Computed values

We ran r²SCAN on an O atom (bonded to 3 Ga at 1.86 to 1.99 Å) in amorphous InGaO_x (In/Ga = 1/1) (non-defective cell, melt-quench realization 8) (remark: such values missed their lab check; a learned potential made the glass) and found that its electric quadrupole coupling constant C_Q of the O-17 nucleus is 5.71 MHz and its asymmetry parameter of the nuclear quadrupole interaction is 0.08. We ran HSE06 on r²SCAN geometries on an O atom (bonded to 1 In and 2 Ga; 2.85 Å from the defect) at interstitial H (charge -1; as H on metal; nearest metals In at 1.8 Å, In at 2.0 Å, In at 2.1 Å, Ga at 3.2 Å and In at 3.5 Å) in amorphous In-Ga oxide (In:Ga = 2:1) (remark: such values missed their lab check; a learned potential made the glass; usually not the lowest form at this charge) and found that its electric quadrupole coupling constant C_Q of the O-17 nucleus is 5.09 MHz. We ran LAK on r²SCAN geometries on an O atom (bonded to 3 Ga; 2.83 Å from the defect) at an O vacancy with one H 2.9 Å away (charge -1; as H on metal; the missing O was bonded to 4 Ga; the metals nearest to the vacant site are Ga at 1.4 Å, Ga at 1.5 Å, Ga at 2.4 Å, Ga at 3.5 Å and Ga at 3.8 Å) in amorphous InGaO_x (In/Ga = 1/5) (remark: such values missed their lab check; a learned potential made the glass; metals trap two of the electrons, and in HSE06 such forms are almost never as stable as charge +1) and found that its electric quadrupole coupling constant C_Q of the O-17 nucleus is 5.34 MHz. When an O atom (bonded to 3 In and 1 Zn; 3.74 Å from the defect) at an O vacancy holding two H (charge 0; as two H on metals; the missing O was bonded to 2 In and 1 Ga; nearest metals In at 1.8 Å, In at 2.1 Å, Ga at 2.9 Å, In at 3.2 Å and In at 3.5 Å) in amorphous In-Ga-Zn oxide (In:Ga:Zn = 10:1:1) is calculated with HSE06 on r²SCAN geometries (remark: such values missed their lab check; a learned potential made the glass), the electric quadrupole coupling constant C_Q of the O-17 nucleus is 2.40 MHz. When an O atom (bonded to 2 In and 1 Zn at 1.95 to 2.07 Å) in amorphous In-Ga-Zn oxide (In:Ga:Zn = 2:1:2) (defect-free, quenched sample 7) is calculated with r²SCAN (remark: such values missed their lab check; a learned potential made the glass; the sign means little, as η is near 1), the electric quadrupole coupling constant C_Q of the O-17 nucleus is 5.05 MHz and the asymmetry parameter of the nuclear quadrupole interaction is 0.99. When an O atom (bonded to 1 In and 2 Ga; 3.72 Å from the defect) at interstitial H (charge -1; as H on metal; nearest metals Ga at 1.5 Å, Ga at 2.5 Å, Ga at 2.7 Å, In at 2.9 Å and In at 3.2 Å) in amorphous In-Ga-Zn oxide (In:Ga:Zn = 2:3:1) is calculated with r²SCAN (remark: such values missed their lab check; a learned potential made the glass; usually not the lowest form at this charge), the electric quadrupole coupling constant C_Q of the O-17 nucleus is 5.69 MHz and the asymmetry parameter of the nuclear quadrupole interaction is 0.44. When an O atom (bonded to 3 Ga; 3.91 Å from the defect) at interstitial H (charge +1; as a hydroxyl; nearest metals Zn at 2.4 Å, Ga at 2.5 Å, Ga at 2.5 Å, In at 2.7 Å and In at 2.8 Å) in amorphous phase of In-Ga-Zn-O with 1:4:1 cation stoichiometry is calculated with LAK on r²SCAN geometries (remark: such values missed their lab check; a learned potential made the glass; the sign means little, as η is near 1), the electric quadrupole coupling constant C_Q of the O-17 nucleus is 2.72 MHz. We ran HSE06 on r²SCAN geometries on an O atom (bonded to 2 In and 2 Zn at 1.98 to 2.21 Å) in amorphous InZnO_x (In/Zn = 1/2) (non-defective cell, melt-quench realization 6) (remark: such values missed their lab check; a learned potential made the glass; the sign means little, as η is near 1) and found that its electric quadrupole coupling constant C_Q of the O-17 nucleus is 2.94 MHz. We ran HSE06 on r²SCAN geometries on an O atom (bonded to 1 In and 3 Zn at 1.93 to 2.16 Å) (the lower in coupling of 2 such) in amorphous In-Ga-Zn oxide (In:Ga:Zn = 5:1:6) (defect-free, quenched sample 6) (remark: such values missed their lab check; a learned potential made the glass) and found that its electric quadrupole coupling constant C_Q of the O-17 nucleus is 1.75 MHz. We ran LAK on r²SCAN geometries on an O atom (bonded to 4 Zn; 2.85 Å from the defect) at an O vacancy (charge 0; the missing O was bonded to 3 Zn; nearest metals Zn at 1.6 Å, Zn at 1.7 Å, Zn at 2.1 Å, Zn at 3.0 Å and Zn at 3.0 Å) in amorphous phase of In-Ga-Zn-O with 1:1:4 cation stoichiometry (remark: such values missed their lab check; a learned potential made the glass) and found that its electric quadrupole coupling constant C_Q of the O-17 nucleus is 1.99 MHz. We ran LAK on r²SCAN geometries on an O atom (bonded to 3 Ga; 2.99 Å from the defect) at interstitial H (charge -1; as a hydroxyl; nearest metals Ga at 2.5 Å, Ga at 2.6 Å, Ga at 3.1 Å, Ga at 3.1 Å and Ga at 3.2 Å) in a-Ga2O3 (remark: such values missed their lab check; a learned potential made the glass; metals trap two of the electrons; includes a lasting rearrangement of the glass) and found that its electric quadrupole coupling constant C_Q of the O-17 nucleus is 4.41 MHz. We ran r²SCAN on an O atom (bonded to 2 In and 2 Zn; 3.06 Å from the defect) at interstitial H (charge -1; as a hydroxyl; nearest metals Ga at 2.5 Å, Zn at 2.5 Å, In at 3.0 Å, In at 3.0 Å and Ga at 3.0 Å) in amorphous phase of In-Ga-Zn-O with 1:3:6 cation stoichiometry (remark: such values missed their lab check; a learned potential made the glass; it may ionize in a larger cell; metals trap two of the electrons, and in HSE06 such forms are almost never as stable as charge +1) and found that its electric quadrupole coupling constant C_Q of the O-17 nucleus is -2.98 MHz and its asymmetry parameter of the nuclear quadrupole interaction is 0.64. When an O atom (bonded to 1 Ga and 3 Zn at 1.92 to 2.03 Å) in amorphous GaZnO_x (Ga/Zn = 1/2) (non-defective cell, melt-quench realization 5) is calculated with HSE06 on r²SCAN geometries (remark: such values missed their lab check; a learned potential made the glass), the electric quadrupole coupling constant C_Q of the O-17 nucleus is 1.88 MHz. We ran HSE06 on r²SCAN geometries on an O atom (bonded to 2 In and 1 Ga; 3.18 Å from the defect) at interstitial H (charge +1; as a hydroxyl; nearest metals Ga at 2.4 Å, Ga at 2.5 Å, In at 2.6 Å, Ga at 2.9 Å and In at 3.3 Å) in amorphous InGaO_x (In/Ga = 1/2) (remark: such values missed their lab check; a learned potential made the glass; includes a lasting rearrangement of the glass) and found that its electric quadrupole coupling constant C_Q of the O-17 nucleus is 5.92 MHz. When an O atom (bonded to 1 Ga and 2 Zn; to 1 Ga and 3 Zn without the defect; 2.71 Å from the defect) at an O vacancy (charge +2; the missing O was bonded to 1 Ga and 2 Zn; nearest metals Zn at 2.2 Å, Zn at 2.3 Å, Ga at 2.7 Å, Ga at 3.1 Å and Zn at 3.3 Å) in amorphous GaZnO_x (Ga/Zn = 1/5) is calculated with r²SCAN (remark: such values missed their lab check; a learned potential made the glass; includes a lasting rearrangement of the glass), the electric quadrupole coupling constant C_Q of the O-17 nucleus is 4.72 MHz and the asymmetry parameter of the nuclear quadrupole interaction is 0.58. When an O atom (bonded to 3 Ga at 1.86 to 1.87 Å) in amorphous GaZnO_x (Ga/Zn = 2/1) (non-defective cell, melt-quench realization 3) is calculated with r²SCAN (remark: such values missed their lab check; a learned potential made the glass), the electric quadrupole coupling constant C_Q of the O-17 nucleus is 4.99 MHz and the asymmetry parameter of the nuclear quadrupole interaction is 0.56.